Relaxed structures from a DFT study of CH2 adsorbed on Ru(0001) precovered with 1.3 hfac per nm²

They can include metastable forms and reference structures, such as a clean host or a free molecule. Learned potentials proposed many of the starting structures, and made any amorphous part.

A slab (C11F12H4O4Ru100), relaxed in rev-vdW-DF2 with the first 50 atoms held:
131
Lattice="13.5531 0 0 -6.7765 11.7373 0 0 0 25" pbc="T T F"
Ru 0 1.565 6
Ru 2.711 1.565 6
Ru 5.421 1.565 6
Ru 8.132 1.565 6
Ru 10.842 1.565 6
Ru -1.355 3.912 6
Ru 1.355 3.912 6
Ru 4.066 3.912 6
Ru 6.777 3.912 6
Ru 9.487 3.912 6
Ru -2.711 6.26 6
Ru 0 6.26 6
Ru 2.711 6.26 6
Ru 5.421 6.26 6
Ru 8.132 6.26 6
Ru -4.066 8.607 6
Ru -1.355 8.607 6
Ru 1.355 8.607 6
Ru 4.066 8.607 6
Ru 6.776 8.607 6
Ru -5.421 10.955 6
Ru -2.711 10.955 6
Ru 0 10.955 6
Ru 2.711 10.955 6
Ru 5.421 10.955 6
Ru 1.355 0.782 8.138
Ru 4.066 0.782 8.138
Ru 6.777 0.782 8.138
Ru 9.487 0.782 8.138
Ru 12.198 0.782 8.138
Ru 0 3.13 8.138
Ru 2.711 3.13 8.138
Ru 5.421 3.13 8.138
Ru 8.132 3.13 8.138
Ru 10.843 3.13 8.138
Ru -1.355 5.477 8.138
Ru 1.355 5.477 8.138
Ru 4.066 5.477 8.138
Ru 6.777 5.477 8.138
Ru 9.487 5.477 8.138
Ru -2.711 7.825 8.138
Ru 0 7.825 8.138
Ru 2.711 7.825 8.138
Ru 5.421 7.825 8.138
Ru 8.132 7.825 8.138
Ru -4.066 10.172 8.138
Ru -1.355 10.172 8.138
Ru 1.355 10.172 8.138
Ru 4.066 10.172 8.138
Ru 6.777 10.172 8.138
Ru 10.85 1.552 10.247
Ru 0.023 6.24 10.248
Ru 8.135 6.267 10.248
Ru -0.009 1.559 10.279
Ru 2.718 1.57 10.291
Ru 5.418 1.565 10.281
Ru 8.138 1.563 10.276
Ru -1.35 3.91 10.251
Ru 1.346 3.895 10.296
Ru 4.063 3.91 10.278
Ru 6.771 3.913 10.278
Ru 9.466 3.927 10.258
Ru -2.724 6.263 10.28
Ru 2.711 6.262 10.286
Ru 5.422 6.26 10.294
Ru -4.075 8.599 10.291
Ru -1.368 8.62 10.253
Ru 1.368 8.618 10.251
Ru 4.05 8.605 10.293
Ru 6.781 8.602 10.291
Ru -5.418 10.948 10.278
Ru 5.42 10.947 10.279
Ru -2.709 10.961 10.274
Ru -0.002 10.957 10.268
Ru 2.719 10.951 10.275
Ru 1.4 0.76 12.332
Ru 4.088 0.792 12.336
Ru 6.783 0.834 12.328
Ru 9.476 0.789 12.326
Ru 2.747 3.109 12.335
Ru 5.424 3.119 12.335
Ru 8.117 3.083 12.331
Ru 10.801 3.126 12.309
Ru -1.406 5.504 12.318
Ru 4.101 5.462 12.338
Ru -0.022 7.827 12.277
Ru -2.694 7.878 12.333
Ru 5.396 7.861 12.335
Ru 6.792 10.13 12.337
Ru -4.064 10.157 12.331
Ru 1.312 10.222 12.349
Ru 4.07 10.167 12.334
Ru 12.187 0.775 12.37
Ru 1.369 5.481 12.355
Ru 6.783 5.47 12.357
Ru 8.121 7.904 12.422
Ru -1.301 10.178 12.389
Ru -0.002 3.107 12.467
Ru 9.577 5.449 12.474
Ru 2.709 7.824 12.508
C 8.171 6.323 13.738
O -2.536 5.17 14.095
H 7.182 5.702 14.102
O 0.077 9.841 14.067
O 12.49 1.027 14.342
C 11.197 3.77 14.297
O 1.593 5.72 14.339
C 0.264 8.449 14.286
C -0.352 2.154 14.504
C -0.901 3.474 14.481
C 2.289 6.854 14.524
C 1.716 8.163 14.507
H 8.555 6.553 14.748
F 1.576 0.806 14.9
F 4.243 5.55 14.943
H -0.307 4.26 14.966
F -2.013 8.153 15.012
H 2.274 8.949 15.03
F 8.985 3.694 15.236
C 0.882 1.909 15.367
F 1.751 2.94 15.396
C 10.286 3.329 15.446
C 3.501 6.612 15.418
C -0.694 8.006 15.39
F 4.336 7.669 15.514
F 10.297 1.997 15.644
F -0.526 6.722 15.751
F -0.541 8.765 16.503
F 0.533 1.624 16.635
F 10.665 3.918 16.611
F 3.116 6.275 16.664

A slab (C11F12H4O4Ru100), relaxed in rev-vdW-DF2 with the first 50 atoms held:
131
Lattice="13.5531 0 0 -6.7765 11.7373 0 0 0 25" pbc="T T F"
Ru 0 1.565 6
Ru 2.711 1.565 6
Ru 5.421 1.565 6
Ru 8.132 1.565 6
Ru 10.842 1.565 6
Ru -1.355 3.912 6
Ru 1.355 3.912 6
Ru 4.066 3.912 6
Ru 6.777 3.912 6
Ru 9.487 3.912 6
Ru -2.711 6.26 6
Ru 0 6.26 6
Ru 2.711 6.26 6
Ru 5.421 6.26 6
Ru 8.132 6.26 6
Ru -4.066 8.607 6
Ru -1.355 8.607 6
Ru 1.355 8.607 6
Ru 4.066 8.607 6
Ru 6.776 8.607 6
Ru -5.421 10.955 6
Ru -2.711 10.955 6
Ru 0 10.955 6
Ru 2.711 10.955 6
Ru 5.421 10.955 6
Ru 1.355 0.782 8.138
Ru 4.066 0.782 8.138
Ru 6.777 0.782 8.138
Ru 9.487 0.782 8.138
Ru 12.198 0.782 8.138
Ru 0 3.13 8.138
Ru 2.711 3.13 8.138
Ru 5.421 3.13 8.138
Ru 8.132 3.13 8.138
Ru 10.843 3.13 8.138
Ru -1.355 5.477 8.138
Ru 1.355 5.477 8.138
Ru 4.066 5.477 8.138
Ru 6.777 5.477 8.138
Ru 9.487 5.477 8.138
Ru -2.711 7.825 8.138
Ru 0 7.825 8.138
Ru 2.711 7.825 8.138
Ru 5.421 7.825 8.138
Ru 8.132 7.825 8.138
Ru -4.066 10.172 8.138
Ru -1.355 10.172 8.138
Ru 1.355 10.172 8.138
Ru 4.066 10.172 8.138
Ru 6.777 10.172 8.138
Ru 5.416 1.559 10.244
Ru -1.354 3.909 10.248
Ru 6.774 8.62 10.237
Ru 0.005 1.563 10.267
Ru 2.715 1.571 10.27
Ru 8.132 1.569 10.269
Ru 10.842 1.552 10.275
Ru 1.357 3.919 10.273
Ru 4.067 3.907 10.281
Ru 6.781 3.901 10.264
Ru 9.484 3.914 10.274
Ru -2.701 6.269 10.268
Ru 0.012 6.258 10.27
Ru 2.71 6.267 10.29
Ru 5.444 6.276 10.287
Ru 8.133 6.262 10.289
Ru -4.064 8.61 10.286
Ru -1.345 8.612 10.286
Ru 1.351 8.603 10.289
Ru 4.081 8.618 10.283
Ru -5.426 10.937 10.286
Ru 5.431 10.949 10.283
Ru -2.703 10.955 10.269
Ru 0.006 10.952 10.267
Ru 2.714 10.963 10.277
Ru 1.356 0.744 12.33
Ru 4.033 0.776 12.318
Ru 12.216 0.766 12.339
Ru 10.864 3.134 12.302
Ru 6.817 5.413 12.35
Ru 4.111 5.529 12.325
Ru 9.539 5.501 12.317
Ru -2.72 7.846 12.331
Ru 2.796 7.866 12.333
Ru 1.371 10.143 12.331
Ru -4.009 10.195 12.332
Ru -1.351 10.167 12.332
Ru 4.031 10.219 12.331
Ru 6.738 0.738 12.383
Ru 9.509 0.799 12.368
Ru -0.036 3.09 12.387
Ru 5.382 3.112 12.385
Ru 2.709 3.156 12.359
Ru -1.4 5.467 12.393
Ru 0.031 7.824 12.371
Ru 5.392 7.802 12.407
Ru 8.17 7.819 12.367
Ru 6.789 10.245 12.421
Ru 8.2 3.181 12.464
Ru 1.435 5.521 12.455
C 6.741 8.643 13.727
O 8.677 1.797 14.077
O 1.905 4.17 14.078
O 7.274 4.249 14.103
O 0.498 6.614 14.084
H 7.743 8.062 14.11
C 7.444 1.203 14.334
C 6.139 3.478 14.347
C 0.674 3.573 14.336
C -0.634 5.846 14.341
C 6.247 2.028 14.442
C -0.526 4.396 14.439
H 6.325 8.87 14.725
H 5.417 1.548 14.964
H -1.354 3.92 14.969
F 4.732 5.329 14.997
F 1.668 10.869 15.048
F 1.708 1.538 15.098
F -1.901 7.756 15.08
C 7.551 0.106 15.392
C 0.786 2.493 15.411
C 5.245 4.124 15.406
C -1.524 6.485 15.405
F -0.394 1.861 15.617
F -2.658 5.772 15.611
F -0.415 11.235 15.612
F 4.202 3.339 15.739
F 5.949 4.379 16.532
F 7.975 0.616 16.571
F 1.173 3.03 16.592
F -0.873 6.569 16.588

A slab (C11F12H4O4Ru100), relaxed in rev-vdW-DF2 with the first 50 atoms held:
131
Lattice="13.5531 0 0 -6.7765 11.7373 0 0 0 25" pbc="T T F"
Ru 0 1.565 6
Ru 2.711 1.565 6
Ru 5.421 1.565 6
Ru 8.132 1.565 6
Ru 10.842 1.565 6
Ru -1.355 3.912 6
Ru 1.355 3.912 6
Ru 4.066 3.912 6
Ru 6.777 3.912 6
Ru 9.487 3.912 6
Ru -2.711 6.26 6
Ru 0 6.26 6
Ru 2.711 6.26 6
Ru 5.421 6.26 6
Ru 8.132 6.26 6
Ru -4.066 8.607 6
Ru -1.355 8.607 6
Ru 1.355 8.607 6
Ru 4.066 8.607 6
Ru 6.776 8.607 6
Ru -5.421 10.955 6
Ru -2.711 10.955 6
Ru 0 10.955 6
Ru 2.711 10.955 6
Ru 5.421 10.955 6
Ru 1.355 0.782 8.138
Ru 4.066 0.782 8.138
Ru 6.777 0.782 8.138
Ru 9.487 0.782 8.138
Ru 12.198 0.782 8.138
Ru 0 3.13 8.138
Ru 2.711 3.13 8.138
Ru 5.421 3.13 8.138
Ru 8.132 3.13 8.138
Ru 10.843 3.13 8.138
Ru -1.355 5.477 8.138
Ru 1.355 5.477 8.138
Ru 4.066 5.477 8.138
Ru 6.777 5.477 8.138
Ru 9.487 5.477 8.138
Ru -2.711 7.825 8.138
Ru 0 7.825 8.138
Ru 2.711 7.825 8.138
Ru 5.421 7.825 8.138
Ru 8.132 7.825 8.138
Ru -4.066 10.172 8.138
Ru -1.355 10.172 8.138
Ru 1.355 10.172 8.138
Ru 4.066 10.172 8.138
Ru 6.777 10.172 8.138
Ru -1.344 3.916 10.249
Ru 8.14 6.268 10.249
Ru 1.343 8.605 10.246
Ru 0.006 1.575 10.275
Ru 2.719 1.571 10.283
Ru 5.419 1.573 10.286
Ru 8.139 1.567 10.277
Ru 10.843 1.552 10.254
Ru 1.347 3.911 10.289
Ru 4.067 3.906 10.284
Ru 6.773 3.912 10.286
Ru 9.465 3.928 10.259
Ru -2.721 6.256 10.274
Ru 0.012 6.251 10.265
Ru 2.714 6.253 10.28
Ru 5.428 6.259 10.291
Ru -4.072 8.601 10.279
Ru -1.353 8.617 10.26
Ru 4.061 8.616 10.269
Ru 6.783 8.595 10.294
Ru 2.707 10.946 10.274
Ru 5.419 10.95 10.286
Ru -5.412 10.954 10.277
Ru -2.706 10.958 10.268
Ru -0.003 10.965 10.271
Ru 1.413 0.774 12.332
Ru 4.091 0.78 12.332
Ru 6.761 0.807 12.333
Ru 12.238 0.812 12.339
Ru 2.737 3.147 12.338
Ru 5.425 3.128 12.342
Ru 8.126 3.076 12.335
Ru 10.819 3.138 12.3
Ru 4.068 5.447 12.334
Ru -1.402 5.522 12.337
Ru 1.36 5.492 12.335
Ru -0.035 7.808 12.313
Ru -2.675 7.886 12.322
Ru -4.055 10.155 12.336
Ru -1.367 10.171 12.333
Ru 6.848 10.155 12.323
Ru 9.511 0.761 12.355
Ru 6.783 5.478 12.356
Ru 2.659 7.784 12.383
Ru 5.38 7.871 12.351
Ru 8.14 7.895 12.418
Ru 1.283 10.152 12.386
Ru 0.014 3.139 12.49
Ru 9.566 5.451 12.474
Ru 4.138 10.186 12.459
C 8.172 6.328 13.748
O -2.552 5.168 14.099
H 7.168 5.727 14.104
O 4.592 8.842 14.103
O 3.187 11.29 14.064
O 12.506 1.027 14.319
C 11.179 3.767 14.299
C 3.352 8.254 14.341
C 2.056 10.531 14.337
C 2.157 9.082 14.444
C -0.355 2.16 14.512
C -0.922 3.473 14.501
H 8.556 6.544 14.761
F 1.601 0.856 14.928
H -0.357 4.249 15.032
F 4.342 6.174 15.036
H 1.323 8.61 14.967
F 7.563 0.709 15.053
F 8.936 3.563 15.153
C 0.865 1.924 15.398
C 10.258 3.33 15.44
C 3.445 7.146 15.387
C 1.172 11.184 15.399
F 1.702 2.982 15.476
F 2.253 6.531 15.588
F 0.043 10.469 15.624
F 10.38 2.028 15.739
F 10.526 4.039 16.571
F 3.858 7.635 16.576
F 1.831 11.288 16.573
F 0.491 1.603 16.651

A slab (C11F12H4O4Ru100), relaxed in rev-vdW-DF2 with the first 50 atoms held:
131
Lattice="13.5531 0 0 -6.7765 11.7373 0 0 0 25" pbc="T T F"
Ru 0 1.565 6
Ru 2.711 1.565 6
Ru 5.421 1.565 6
Ru 8.132 1.565 6
Ru 10.842 1.565 6
Ru -1.355 3.912 6
Ru 1.355 3.912 6
Ru 4.066 3.912 6
Ru 6.777 3.912 6
Ru 9.487 3.912 6
Ru -2.711 6.26 6
Ru 0 6.26 6
Ru 2.711 6.26 6
Ru 5.421 6.26 6
Ru 8.132 6.26 6
Ru -4.066 8.607 6
Ru -1.355 8.607 6
Ru 1.355 8.607 6
Ru 4.066 8.607 6
Ru 6.776 8.607 6
Ru -5.421 10.955 6
Ru -2.711 10.955 6
Ru 0 10.955 6
Ru 2.711 10.955 6
Ru 5.421 10.955 6
Ru 1.355 0.782 8.138
Ru 4.066 0.782 8.138
Ru 6.777 0.782 8.138
Ru 9.487 0.782 8.138
Ru 12.198 0.782 8.138
Ru 0 3.13 8.138
Ru 2.711 3.13 8.138
Ru 5.421 3.13 8.138
Ru 8.132 3.13 8.138
Ru 10.843 3.13 8.138
Ru -1.355 5.477 8.138
Ru 1.355 5.477 8.138
Ru 4.066 5.477 8.138
Ru 6.777 5.477 8.138
Ru 9.487 5.477 8.138
Ru -2.711 7.825 8.138
Ru 0 7.825 8.138
Ru 2.711 7.825 8.138
Ru 5.421 7.825 8.138
Ru 8.132 7.825 8.138
Ru -4.066 10.172 8.138
Ru -1.355 10.172 8.138
Ru 1.355 10.172 8.138
Ru 4.066 10.172 8.138
Ru 6.777 10.172 8.138
Ru 8.132 6.243 10.242
Ru -1.358 8.605 10.243
Ru 0.002 1.567 10.273
Ru 2.708 1.565 10.291
Ru 5.423 1.565 10.28
Ru 8.126 1.555 10.28
Ru 10.862 1.57 10.265
Ru -1.348 3.924 10.254
Ru 1.361 3.904 10.288
Ru 4.076 3.915 10.284
Ru 6.775 3.92 10.293
Ru 9.48 3.912 10.278
Ru -2.724 6.255 10.264
Ru 0.016 6.261 10.268
Ru 2.715 6.262 10.284
Ru 5.435 6.251 10.268
Ru -4.074 8.613 10.276
Ru 1.355 8.614 10.269
Ru 4.059 8.588 10.281
Ru 6.779 8.604 10.28
Ru -0.002 10.95 10.264
Ru -5.408 10.961 10.275
Ru -2.709 10.96 10.277
Ru 2.704 10.96 10.281
Ru 5.433 10.955 10.281
Ru 4.04 0.787 12.335
Ru 9.573 0.814 12.331
Ru 5.437 3.132 12.341
Ru 8.117 3.1 12.331
Ru 2.751 3.15 12.34
Ru -1.377 5.517 12.322
Ru 1.362 5.456 12.336
Ru 4.087 5.476 12.34
Ru -2.703 7.832 12.309
Ru 5.394 7.834 12.329
Ru 4.122 10.129 12.305
Ru 6.79 10.113 12.322
Ru -4.063 10.162 12.332
Ru 1.347 0.751 12.364
Ru 6.816 0.766 12.353
Ru 0.024 3.191 12.42
Ru 10.834 3.2 12.387
Ru 6.717 5.446 12.418
Ru 9.555 5.452 12.406
Ru -0.035 7.785 12.388
Ru 2.717 7.846 12.369
Ru 8.13 7.835 12.362
Ru -1.418 10.153 12.395
Ru 1.421 10.203 12.44
Ru 12.205 0.698 12.45
C 8.139 6.182 13.73
O 0.059 0.919 14.062
O 10.802 0.97 14.082
H 8.12 7.333 14.114
O 1.896 8.893 14.078
O 0.491 11.322 14.079
C 10.917 2.336 14.339
C 0.665 8.297 14.336
C -0.645 10.564 14.334
C -0.016 2.277 14.358
C -0.541 9.114 14.435
C -1.309 2.935 14.463
H 8.178 5.702 14.723
F 4.814 0.726 15.015
F 8.619 2.551 15.026
H -1.29 3.884 15.002
H -1.363 8.634 14.972
F 2.287 2.438 15.055
F 1.788 6.359 15.165
C 0.992 2.635 15.449
C 9.916 2.774 15.405
C 0.794 7.242 15.43
C -1.541 11.216 15.386
F -0.358 6.539 15.596
F -2.65 10.48 15.634
F 10.022 4.094 15.695
F 0.885 3.921 15.838
F 0.804 1.856 16.538
F 10.099 2.088 16.553
F 1.086 7.816 16.621
F -0.879 11.369 16.554
